Relaxed structures from a DFT study of Ge on Al's site near the interface of amorphous Al2O3 on amorphous InGa3Zn2O8

They can include metastable forms and reference structures, such as a clean host or a free molecule. Learned potentials proposed many of the starting structures, and made any amorphous part.

A periodic cell (Al51Ga30GeIn10O158Zn20, net moment 1 μB), relaxed in HSE06:
270
Lattice="11 0 0 0 11 0 0 0 25.3497" pbc="T T T"
Ga 8.367 3.962 0.218
O 7.87 9.372 0.193
O 0.272 9.907 0.265
In 2.52 3.906 0.416
O 5.585 7.202 0.632
Zn 7.557 0.316 0.705
Zn 3.578 0.682 0.675
Ga 5.533 5.247 0.935
Ga 9.58 9.087 0.916
Ga 3.453 7.354 0.961
O 3.681 5.481 1.096
O 8.957 5.517 1.108
O 5.788 3.193 1.187
In 10.992 6.201 1.235
O 1.523 7.728 1.15
O 8.979 2.876 1.58
O 0.333 0.99 1.738
O 2.969 2.303 1.663
Zn 10.925 2.876 1.666
O 3.279 10.107 1.722
Zn 1.429 9.701 1.886
O 8.979 10.549 2.118
O 6.278 0.358 2.177
O 0.768 4.479 2.31
O 9.88 7.806 2.312
Ga 6.045 2.102 2.607
Zn 8.304 6.416 2.747
O 3.947 7.819 2.733
O 5.99 5.534 2.757
O 7.247 8.016 3.042
Ga 10.275 0.384 3.144
Zn 8.702 3.658 3.287
Ga 5.624 7.304 3.326
Ga 3.854 9.876 3.435
Ga 2.829 2.023 3.451
In 7.291 10.018 3.462
O 0.371 9.842 3.587
O 4.653 2.548 3.845
O 0.95 6.735 3.839
O 7.283 2.449 3.923
Zn 4.79 4.587 3.898
Ga 10.708 8.08 3.957
O 2.872 0.353 4.116
Ga 1.268 4.826 4.055
O 9.994 1.87 4.257
O 8.696 5.251 4.281
Zn 2.803 7.138 4.262
O 5.425 9.74 4.364
O 1.759 2.965 4.56
O 3.106 5.222 4.64
O 8.655 10.684 4.919
O 2.968 8.909 4.996
O 5.166 7.209 5.142
Zn 1.609 10.324 5.105
Ga 8.302 1.525 5.207
Ga 5.471 2.454 5.557
O 5.904 4.259 5.603
O 10.053 8.026 5.641
O 0.525 4.72 5.795
Zn 10.691 2.935 5.854
Ga 4.627 8.842 5.946
O 6.637 1.144 6.085
In 7.817 4.985 6.188
Zn 4.824 5.854 6.415
O 8.743 2.869 6.493
In 2.441 3.882 6.5
Zn 10.756 6.339 6.603
O 4.032 2.436 6.726
In 9.124 9.584 6.697
O 0.626 10.296 6.716
O 4.554 10.43 6.972
O 7.105 9.168 7.217
O 0.95 2.5 7.435
Ga 6.326 10.819 7.367
O 9.191 5.719 7.471
O 1.31 7.06 7.541
Zn 1.544 0.652 7.698
O 3.635 5.084 7.732
O 6.329 5.987 7.656
O 4.247 8.03 7.745
Ga 0.867 8.768 7.816
O 8.841 0.273 8.075
Ga 4.435 1.915 8.437
In 8.038 2.234 8.488
O 10.119 8.904 8.513
Ga 3.886 9.761 8.639
O 6.119 1.165 8.687
Zn 2.913 6.715 8.678
In 6.199 7.814 8.757
O 3.143 0.714 8.861
Ga 5.453 4.82 8.955
O 2.089 9.439 8.965
O 7.126 3.99 9.138
Ga 0.36 2.721 9.202
Zn 8.774 5.151 9.243
O 9.657 3.228 9.573
O 5.485 9.68 9.628
O 0.252 0.865 9.715
O 4.474 3.282 9.659
Ga 9.59 10.925 9.775
O 1.584 3.92 9.896
Ga 9.505 7.917 9.937
O 4.862 6.297 9.951
O 7.795 7.28 9.972
Zn 1.921 0.002 10.316
O 10.11 6.255 10.367
Zn 6.304 0.237 10.548
O 8.218 1.003 10.577
O 2.234 6.894 10.731
Ga 3.079 3.316 10.844
O 9.769 9.47 11.027
In 0.773 5.43 11.162
O 2.969 9.814 11.38
O 2.443 1.716 11.545
In 9.127 2.609 11.659
Zn 7.756 6.31 11.734
Ga 4.332 6.397 11.726
Ga 2.196 8.311 11.963
O 5.343 1.018 12.076
O 10.928 3.643 12.12
O 3.523 4.656 12.054
O 8.175 4.462 12.161
O 6.002 6.913 12.414
Zn 3.702 0.154 12.532
O 10.29 1.109 12.843
Ga 1.087 1.421 12.802
Ga 9.812 9.071 12.862
O 3.478 7.483 13.047
O 8.457 7.817 13.002
O 0.608 8.309 13.026
O 0.71 5.663 13.338
Ga 6.198 1.833 13.434
Ga 6.693 8.232 13.541
O 2.002 0.021 13.571
O 8.039 2.127 13.658
O 5.986 3.643 13.718
Al 7.785 4.086 13.825
Zn 4.141 4.158 13.765
O 6.549 10.024 13.816
Ge 0.164 4.073 13.867
O 1.357 2.756 14.023
Al 0.736 7.098 14.339
O 9.711 10.02 14.445
Ga 9.434 0.936 14.587
O 9.551 4.056 14.619
O 7.504 5.577 14.828
Al 3.772 7.514 14.865
O 4.215 5.703 15.046
O 5.527 1.348 15.146
O 5.791 7.6 15.13
O 3.429 9.301 15.161
Al 2.067 10.458 15.211
O 2.119 6.829 15.331
Al 6.479 10.825 15.35
O 10.339 7.273 15.355
O 3.311 3.426 15.513
Al 5.887 5.789 15.656
Al 1.516 2.522 15.839
O 0.866 4.319 15.773
Al 8.77 6.496 15.762
O 8.075 0.373 15.928
O 10.561 1.941 15.873
Al 2.585 5.142 15.866
Al 9.972 8.999 15.95
O 2.317 0.971 16.069
O 8.302 8.218 16.13
O 0.703 9.646 16.052
Al 4.818 2.693 16.18
Al 9.805 3.539 16.432
O 5.838 4.128 16.515
O 5.781 9.786 16.561
Al 6.637 8.211 16.779
Al 4.123 9.34 16.82
O 9.039 5.172 16.947
O 8.135 2.868 16.977
O 4.11 7.621 17.051
O 6.757 6.364 17.197
Al 7.361 4.427 17.387
Al 8.019 1.198 17.501
O 2.629 5.287 17.612
O 2.922 10.206 17.634
O 4.383 1.942 17.675
O 1.622 2.607 17.764
Al 1.185 9.625 17.791
Al 2.758 1.033 17.926
O 10.28 9.131 18.128
O 10.407 3.485 18.2
Al 2.916 6.96 18.156
O 1.474 7.959 18.247
O 6.613 0.599 18.364
Al 1.285 4.345 18.405
O 9.46 0.843 18.463
Al 0.013 1.822 18.536
O 6.926 8.515 18.511
O 0.98 0.239 18.575
O 0.209 5.736 18.601
Al 9.551 5.07 18.97
Al 7.337 6.822 18.968
Al 10.834 7.444 18.974
O 7.599 4.782 19.104
O 9.084 6.866 19.092
Al 5.222 1.532 19.219
Al 9.568 10.288 19.341
Al 6.452 10.006 19.489
O 4.742 9.358 19.568
O 3.461 0.938 19.673
O 3.541 6.779 19.774
O 6.055 2.888 20.138
O 1.977 4.258 20.101
O 6.035 6.425 20.108
O 0.573 1.926 20.239
O 8.086 10.163 20.219
Al 1.089 0.177 20.473
Al 6.22 4.68 20.543
O 5.764 0.441 20.637
Al 4.969 7.839 20.575
O 2.171 9.749 20.579
O 9.881 4.703 20.684
O 0.273 7.494 20.689
Al 3.854 10.461 20.67
O 10.546 10.351 20.767
Al 3.039 5.502 20.854
Al 1.397 3.034 21.269
O 4.454 4.577 21.39
O 6.355 8.716 21.392
Al 6.665 1.787 21.489
Al 1.807 8.168 21.532
Al 0.139 5.827 21.556
O 3.689 8.238 21.845
O 1.897 6.274 21.942
Al 7.724 9.622 21.869
O 8.338 2.358 21.959
O 7.27 4.876 22.03
Al 8.95 4.214 22.141
O 1.096 0.436 22.261
O 2.772 2.451 22.265
O 0.511 4.003 22.402
O 3.984 10.934 22.476
Al 10.718 10.206 22.586
Al 4.223 3.374 22.667
O 9.189 9.073 22.698
O 7.195 0.138 22.815
O 5.705 2.433 22.843
O 9.862 6.037 22.771
Al 2.564 0.826 23.048
O 0.905 8.856 23.025
O 5.092 6.429 23.322
Al 6.649 5.782 23.428
Al 8.541 1.408 23.466
Al 9.332 7.49 23.535
Al 4.29 7.935 23.451
Al 5.459 10.842 23.494
O 10.028 0.494 23.858
O 9.318 3.748 23.927
O 7.649 7.141 23.984
O 5.499 9.158 24.048
Al 0.083 3.971 24.073
O 4.114 3.492 24.418
O 2.97 8.051 24.606
O 2.142 0.552 24.692
Al 5.759 2.584 24.774
O 6.696 4.615 24.819
Al 1.131 8.412 24.77
O 5.155 0.861 24.892
O 7.57 1.91 24.86
O 0.967 5.159 24.999
O 10.347 7.721 24.968
Al 6.656 8.215 25.024
O 0.56 2.597 25.066
Al 0.438 0.759 25.229

A periodic cell (Al103Ga60GeIn20O316Zn40, charge +1), relaxed in HSE06:
540
Lattice="11 11 0 -11 11 0 0 0 25.3497" pbc="T T T"
Ga -2.637 3.939 0.221
O -3.138 9.363 0.218
O 7.862 9.366 0.216
Ga -2.632 14.945 0.222
O 0.269 9.9 0.275
O 0.271 20.904 0.276
In 2.528 3.9 0.404
In 2.524 14.901 0.405
O -5.401 7.195 0.69
O 5.604 7.197 0.694
Zn -3.469 11.305 0.7
Zn 7.527 11.306 0.698
Zn -7.417 11.683 0.673
Zn 3.577 11.685 0.668
Ga -1.423 9.083 0.924
Ga -5.462 16.243 0.941
Ga 5.536 16.242 0.945
Ga -1.422 20.085 0.922
Ga 3.438 7.338 0.975
Ga 3.443 18.338 0.975
O -2.058 5.494 1.139
O 3.682 5.47 1.114
O -2.054 16.498 1.141
O 3.681 16.469 1.116
In -0.028 6.192 1.23
O 1.51 7.717 1.168
O -5.211 14.187 1.196
O 5.786 14.188 1.196
In -0.024 17.194 1.23
O 1.513 18.719 1.169
O -2.023 2.862 1.596
O -2.026 13.864 1.597
O 0.336 0.997 1.736
Zn -0.074 2.884 1.658
O -7.725 10.124 1.746
O 3.272 10.125 1.742
O 0.332 11.995 1.732
O -8.034 13.307 1.671
O 2.963 13.306 1.67
Zn -0.076 13.882 1.654
Zn -9.567 9.688 1.886
Zn 1.431 9.691 1.885
O -2.028 10.539 2.142
O 8.973 10.542 2.14
O -4.724 11.354 2.194
O 6.277 11.357 2.194
O 0.735 4.488 2.34
O -1.127 7.798 2.325
O 0.738 15.485 2.336
O -1.128 18.801 2.321
Ga -4.958 13.099 2.613
Ga 6.041 13.102 2.614
O -7.07 7.82 2.748
O 3.928 7.822 2.744
O -5.016 5.521 2.778
Zn -2.702 6.416 2.763
O -5.016 16.521 2.776
Zn -2.7 17.416 2.766
O -3.758 8.004 3.094
O 7.244 8.006 3.095
Ga -0.718 11.387 3.129
Ga 10.281 11.388 3.13
Zn -2.323 3.675 3.275
Ga -5.391 7.295 3.322
Ga 5.609 7.297 3.312
Zn -2.325 14.674 3.278
Ga -7.153 9.885 3.454
Ga 3.844 9.889 3.451
In -3.717 10.009 3.471
In 7.283 10.011 3.47
Ga -8.178 13.023 3.455
Ga 2.821 13.026 3.454
O 0.367 9.843 3.589
O 0.367 20.843 3.588
O 0.946 6.74 3.892
O -3.727 13.447 3.943
O -6.352 13.549 3.855
O 7.275 13.451 3.942
O 4.648 13.551 3.854
Zn -6.227 15.584 3.899
Zn 4.77 15.587 3.904
O 0.941 17.737 3.885
Ga -0.296 8.085 3.962
Ga -0.299 19.086 3.958
Ga 1.255 4.832 4.073
O -8.133 11.364 4.141
O 2.863 11.365 4.138
Ga 1.254 15.828 4.072
O -1.002 1.836 4.284
O -2.31 5.243 4.303
Zn 2.803 7.143 4.283
O -1.003 12.832 4.284
O -2.315 16.242 4.305
Zn 2.796 18.141 4.283
O -5.585 9.751 4.386
O 5.413 9.758 4.382
O 1.753 2.962 4.572
O 1.753 13.964 4.572
O 3.099 5.215 4.661
O 3.095 16.217 4.661
O -8.048 8.918 5.011
O 2.95 8.922 5.009
O -2.39 10.671 4.959
O 8.613 10.676 4.955
O -5.862 7.213 5.148
O 5.129 7.219 5.138
Zn -9.408 10.335 5.107
Zn 1.592 10.34 5.112
Ga -2.7 12.516 5.214
Ga 8.3 12.521 5.213
O -0.967 8.026 5.641
Ga -5.523 13.46 5.557
Ga 5.474 13.462 5.557
O -5.101 15.265 5.618
O 5.9 15.267 5.619
O -0.971 19.031 5.636
O 0.522 4.705 5.818
O 0.515 15.704 5.814
Zn -0.3 2.916 5.853
Zn -0.305 13.914 5.86
Ga -6.394 8.842 5.957
Ga 4.606 8.851 5.953
O -4.365 12.162 6.119
O 6.637 12.167 6.118
In -3.196 4.979 6.2
In -3.197 15.977 6.206
Zn 4.805 5.865 6.411
Zn 4.8 16.862 6.424
O -2.247 2.856 6.506
In 2.443 3.872 6.5
O -2.252 13.855 6.501
In 2.433 14.872 6.509
Zn -0.256 6.339 6.59
Zn -0.262 17.339 6.585
In -1.89 9.575 6.71
In 9.11 9.579 6.706
O 0.588 10.297 6.706
O -6.957 13.446 6.736
O 4.04 13.451 6.732
O 0.59 21.305 6.704
O -6.464 10.43 6.983
O 4.536 10.438 6.979
O -3.907 9.175 7.243
O 7.094 9.182 7.236
O 0.96 2.482 7.447
Ga -4.696 10.817 7.373
Ga 6.302 10.823 7.373
O 0.952 13.483 7.447
O -1.817 5.715 7.47
O 1.311 7.062 7.513
O -1.823 16.727 7.471
O 1.31 18.07 7.485
O 3.623 5.088 7.734
O -4.693 5.998 7.665
Zn -9.477 11.615 7.74
O 3.611 16.091 7.737
O -4.698 17.013 7.657
O -6.779 8.033 7.771
O 4.223 8.045 7.767
Ga 0.855 8.761 7.795
Zn 1.499 11.616 7.757
Ga 0.852 19.763 7.787
O -2.143 11.262 8.095
O 8.86 11.268 8.095
Ga -6.562 12.922 8.445
Ga 4.435 12.923 8.439
O -0.889 8.863 8.487
In -2.963 13.215 8.489
In 8.04 13.22 8.49
O -0.891 19.864 8.483
Zn 2.889 6.713 8.691
Ga -7.133 9.766 8.652
Ga 3.864 9.78 8.652
O -4.884 12.161 8.7
O 6.119 12.169 8.697
Zn 2.854 17.693 8.701
In -4.829 7.819 8.776
In 6.177 7.827 8.769
O -8.95 9.503 8.92
O 2.049 9.506 8.927
O -7.854 11.732 8.873
O 3.145 11.732 8.87
Ga -5.564 15.832 8.941
Ga 5.448 15.828 8.957
O -3.874 3.986 9.093
O -3.891 14.986 9.06
Ga 0.366 2.726 9.206
Zn -2.236 5.144 9.239
Ga 0.364 13.74 9.216
Zn -2.226 16.122 9.238
O -1.354 14.218 9.543
O -1.341 3.221 9.569
O -5.531 9.691 9.636
O 5.474 9.699 9.623
O 4.48 14.297 9.649
O 0.256 0.873 9.716
O 0.258 11.876 9.704
O -6.529 14.296 9.657
Ga -1.405 10.95 9.799
Ga 9.593 10.941 9.795
O 1.578 3.934 9.895
Ga -1.509 7.927 9.931
O 1.594 14.948 9.862
Ga -1.509 18.907 9.919
O -6.132 6.293 9.976
O 4.844 6.296 9.961
O -3.222 7.313 9.971
O -3.23 18.319 9.977
Zn -9.065 11.028 10.341
O -0.944 6.251 10.383
Zn 1.934 11.044 10.355
O -0.948 17.234 10.376
Zn -4.705 11.243 10.56
Zn 6.29 11.243 10.558
O -2.784 12.016 10.574
O 8.218 12.015 10.578
O 2.097 17.893 10.64
O 2.129 6.922 10.665
Ga 3.077 3.333 10.846
Ga 3.076 14.343 10.831
O -1.216 9.483 11.006
O -1.216 20.474 10.995
In 0.739 5.439 11.165
In 0.712 16.388 11.204
O 2.987 9.806 11.349
O -8.034 9.789 11.356
O -8.562 12.73 11.526
O 2.45 12.741 11.52
In -1.863 2.612 11.672
Zn -3.166 6.33 11.743
In -1.841 13.595 11.69
Zn -3.174 17.303 11.741
Ga 4.418 6.373 11.759
Ga 4.441 17.353 11.774
Ga 2.206 8.3 11.928
Ga 2.194 19.259 11.899
O 3.57 15.653 12.046
O -0.064 3.65 12.118
O -2.817 4.461 12.143
O 3.545 4.661 12.056
O -5.667 12.008 12.081
O 5.336 12.013 12.076
O -0.022 14.539 12.08
O -2.812 15.446 12.148
O -4.923 6.902 12.435
O 6.063 6.903 12.418
Zn -7.282 11.098 12.545
Zn 3.683 11.16 12.535
O -0.694 1.115 12.818
Ga 1.102 1.437 12.802
O -0.697 12.047 12.826
Ga 1.079 12.523 12.803
Ga -1.149 20.075 12.84
Ga -1.15 9.116 12.863
O 3.501 7.471 12.999
O -2.499 7.848 12.979
O 0.628 8.324 13.012
O 3.498 18.459 12.986
O -2.508 18.831 12.972
O 0.626 19.313 12.993
O 0.683 5.683 13.325
O 0.677 16.636 13.304
Ga -4.788 12.834 13.428
Ga 6.193 12.844 13.427
Ga 6.738 8.235 13.543
O 1.987 11.05 13.527
Ga -4.257 8.237 13.561
O -8.989 11.027 13.554
O -2.95 13.092 13.627
O 8.042 13.128 13.633
O -4.982 14.644 13.706
O 5.981 14.654 13.689
Al -3.221 4.096 13.811
O -4.441 10.028 13.809
O 6.581 10.029 13.798
Zn -6.828 15.148 13.769
Al -3.157 15.085 13.84
Al 0.155 15.054 13.846
Zn 4.1 15.122 13.784
Ge 0.172 4.087 13.875
O 1.374 2.772 14.012
O 1.378 13.786 14.046
Al 0.73 7.117 14.335
Al 0.727 18.054 14.28
O 9.73 10.032 14.413
O -1.28 10.018 14.461
O -1.449 4.051 14.606
Ga -1.542 11.94 14.589
Ga 9.444 11.941 14.574
O -1.457 15.023 14.602
O -3.489 5.585 14.811
Al -7.24 7.493 14.825
Al 3.784 7.518 14.835
O -3.485 16.604 14.804
O 4.233 5.71 15.026
O 4.215 16.7 15.025
O -5.209 7.601 15.113
O 5.796 7.615 15.109
O -7.585 9.287 15.119
O 3.426 9.312 15.111
O -5.466 12.352 15.137
O 5.54 12.354 15.136
Al -8.94 10.459 15.198
Al 2.056 10.475 15.162
O 2.133 6.829 15.29
Al -4.506 10.833 15.346
Al 6.495 10.831 15.332
O 2.112 17.814 15.285
O -0.65 18.287 15.318
O -0.657 7.275 15.366
O 3.326 3.434 15.508
O 3.322 14.43 15.525
Al -5.116 5.785 15.639
Al -5.093 16.798 15.642
Al -2.205 17.495 15.739
O -0.432 1.945 15.849
Al 1.533 2.529 15.832
O 0.877 4.33 15.752
Al -2.231 6.5 15.765
Al 1.507 13.513 15.823
Al 2.602 5.154 15.853
O -2.914 11.375 15.924
O 8.093 11.375 15.913
O -0.428 12.91 15.882
O 0.851 15.296 15.876
Al 2.549 16.132 15.869
Al -1.015 20 15.911
Al -1.024 9.002 15.975
O 0.725 9.636 16.032
O -2.71 8.22 16.107
O -8.674 11.972 16.053
O 2.333 11.959 16.058
O -2.685 19.227 16.102
O 0.697 20.666 16.051
Al -6.162 13.701 16.175
Al 4.822 13.695 16.181
Al -1.195 3.535 16.426
Al -1.132 14.571 16.385
O -5.226 9.792 16.545
O 5.787 9.795 16.54
O -5.14 15.135 16.498
O 5.852 15.125 16.496
Al -4.377 8.207 16.761
Al 6.65 8.218 16.759
Al -6.885 9.335 16.77
Al 4.122 9.352 16.764
O -1.956 5.167 16.937
O -1.943 16.189 16.938
O -2.858 2.865 16.968
O -6.88 7.625 17.039
O 4.103 7.636 17.019
O -2.833 13.879 16.963
O -4.238 6.362 17.182
O -4.24 17.381 17.183
Al -3.635 4.428 17.38
Al -3.61 15.426 17.369
Al -2.951 12.218 17.485
Al 8.04 12.197 17.49
O 2.634 5.301 17.599
O -8.063 10.203 17.617
O 2.953 10.198 17.643
O 2.651 16.297 17.612
O 4.398 12.941 17.674
O -6.609 12.954 17.668
O 1.63 2.611 17.752
Al 1.209 9.627 17.768
O 1.635 13.576 17.772
Al 1.189 20.627 17.79
Al -8.229 12.031 17.918
Al 2.768 12.03 17.919
O -0.73 9.128 18.088
O -0.703 20.133 18.146
O -0.589 3.477 18.192
Al 2.932 6.975 18.151
O 1.476 7.96 18.236
O -0.578 14.486 18.197
Al 2.936 17.965 18.157
O 1.49 18.962 18.238
O -4.375 11.619 18.338
O 6.625 11.607 18.347
Al 1.3 4.349 18.4
Al 1.277 15.34 18.352
Al 0.022 1.818 18.541
O -4.074 8.523 18.486
O 6.939 8.533 18.488
O -1.538 11.834 18.474
O 9.467 11.831 18.47
Al 0.022 12.817 18.528
O 0.213 5.729 18.599
O -9.998 11.245 18.575
O 0.986 11.219 18.575
O 0.219 16.743 18.603
Al -3.654 17.831 18.949
Al -1.447 5.067 18.966
Al -3.66 6.83 18.952
Al -0.159 7.441 18.96
Al -1.437 16.072 18.958
Al -0.155 18.448 18.969
O -3.395 4.783 19.096
O -1.911 6.868 19.075
O -3.396 15.79 19.089
O -1.909 17.873 19.087
Al 5.226 12.546 19.222
Al -5.769 12.553 19.214
Al -1.44 10.271 19.332
Al 6.467 10.048 19.425
Al -4.536 10.053 19.41
Al 9.561 10.271 19.352
O -6.211 9.362 19.614
O 4.793 9.358 19.621
O -7.515 11.938 19.663
O 3.482 11.935 19.671
O 3.55 6.79 19.77
O 3.551 17.792 19.78
O 1.992 4.255 20.094
O -4.954 6.432 20.099
O 6.049 6.438 20.098
O -4.944 13.908 20.137
O 6.056 13.904 20.138
O 1.974 15.253 20.076
O 0.584 1.926 20.241
O -2.932 10.108 20.21
O 8.071 10.118 20.226
O 0.572 12.907 20.24
Al -9.908 11.174 20.477
Al 1.083 11.16 20.468
Al -4.763 15.697 20.532
Al 6.223 15.693 20.541
Al -6.011 7.839 20.611
Al 4.996 7.84 20.614
O 2.188 9.744 20.587
O -8.813 9.754 20.584
O -5.204 11.459 20.624
O 5.796 11.457 20.631
O -1.122 4.704 20.683
O 0.276 7.496 20.677
Al -7.13 10.471 20.673
Al 3.865 10.467 20.673
O -1.124 15.71 20.68
O 0.277 18.507 20.686
Al 3.045 5.51 20.846
O -0.46 10.328 20.76
Al 3.031 16.497 20.832
O -0.457 21.36 20.775
Al 1.394 14.037 21.247
Al 1.406 3.039 21.267
O 4.463 4.599 21.399
O 4.454 15.59 21.393
Al 0.135 5.833 21.546
Al 1.813 8.16 21.532
O -4.655 8.634 21.532
O 6.35 8.638 21.534
Al -4.333 12.808 21.485
Al 6.665 12.808 21.488
Al 0.136 16.834 21.538
Al 1.815 19.162 21.532
O 1.891 6.265 21.934
O -7.317 8.223 21.866
O 3.686 8.208 21.866
Al -3.293 9.593 21.871
Al 7.711 9.596 21.884
O 1.892 17.262 21.93
O -3.731 4.88 22.036
O -2.659 13.354 21.971
O 8.339 13.355 21.973
O -3.725 15.882 22.034
Al -2.047 4.22 22.148
Al -2.041 15.219 22.145
O -9.897 11.43 22.268
O 1.093 11.411 22.262
O 2.767 13.448 22.256
O -8.219 13.454 22.264
O 0.509 3.998 22.401
O 0.503 14.99 22.394
O -6.998 10.938 22.477
O 3.996 10.933 22.478
Al -0.285 10.187 22.581
Al -0.279 21.199 22.589
O -1.815 9.065 22.704
Al -6.769 14.385 22.665
Al 4.217 14.378 22.661
O -1.807 20.071 22.709
O -1.136 6.04 22.769
O -3.804 11.116 22.829
O 7.196 11.119 22.838
O -5.288 13.443 22.847
O 5.705 13.443 22.846
O -1.128 17.041 22.77
O 0.901 8.838 23.031
Al -8.426 11.826 23.046
Al 2.562 11.821 23.038
O 0.909 19.85 23.033
Al -4.352 5.778 23.439
O -5.916 6.415 23.396
O 5.09 6.415 23.405
Al -4.345 16.778 23.438
Al -1.675 7.486 23.54
Al -6.711 7.93 23.468
Al 4.29 7.928 23.471
Al -5.534 10.824 23.508
Al 5.462 10.824 23.509
Al -2.469 12.376 23.462
Al 8.531 12.379 23.466
Al -1.668 18.487 23.538
O -1.679 3.769 23.94
O -0.972 11.482 23.863
O 10.032 11.49 23.867
O -1.68 14.771 23.939
O -3.348 7.125 24.017
O -3.342 18.128 24.015
Al 0.086 3.972 24.071
O -5.526 9.156 24.108
O 5.474 9.156 24.109
Al 0.086 14.972 24.066
O -6.883 14.486 24.421
O 4.108 14.483 24.418
O -8.035 8.039 24.627
O 2.963 8.038 24.626
O -8.851 11.554 24.694
O 2.143 11.552 24.688
O -4.308 4.599 24.827
Al 1.125 8.401 24.774
Al -5.232 13.586 24.772
Al 5.761 13.589 24.77
O -4.303 15.601 24.828
Al 1.129 19.404 24.775
O -5.831 11.86 24.901
O 5.169 11.861 24.903
O -3.42 12.905 24.865
O 7.579 12.912 24.866
O 0.968 5.154 25.011
O -0.662 7.712 24.98
Al -4.351 8.201 25.044
Al 6.651 8.201 25.044
O 0.968 16.153 25.009
O -0.656 18.715 24.98
O 0.564 2.599 25.068
O 0.558 13.597 25.065
Al 0.441 0.758 25.223
Al 0.435 11.756 25.217
